Simulation summary

DFT (PBEsol) predicts that monoclinic BaSrAg2Sb2Se6 (Pm, #6) has a mean bond length at the Ba site for 10-fold coordination of 3.394 angstrom and a mean bond length at the Sr site for 10-fold coordination of 3.323 angstrom.